Calculations on the (11-20) trigonal AlBNP surface (P3m1) (4.7 Å thick) with DFT-LDA yield an electron affinity of 4.2 eV.

With r2SCAN meta-GGA, we obtain for the (010) orthorhombic Ga3NiMg2 surface (Cmcm) (8.5 Å thick) a work function of 3.9 eV.